monoclinic Nb3WB4 [Cm, No. 8]
functional: PBEsol+DMFT
maximum long-time d-shell magnetic moment in the paramagnetic phase: 0.062 Bohr magnetons
max. d-shell μ_inst: 1.679 Bohr magnetons
mass enhancement m*/m: 1.049